Crystal	System	Theory	Remark	Result
MeOH adsorbed on Mo(110), with half a layer of O in threefold hollows (2×1)	molecular adsorption, coverage 0.89 nm⁻²	r2SCAN+rVV10	-	shortest bond from adsorbate O to surface Mo 2.40 Å; largest change in C-O bond length on adsorption 0.035 Å; largest change in O-H bond length on adsorption 0.014 Å; largest change in C-H bond length on adsorption -0.007 Å
hexafluoroacetylacetone (enol) adsorbed on bare β-Mo2N(001)	coverage 0.69 per nm², intact	rev-vdW-DF2	the surface is metastable, as it has a lower form	shortest bond from adsorbate O to surface Mo 2.09 Å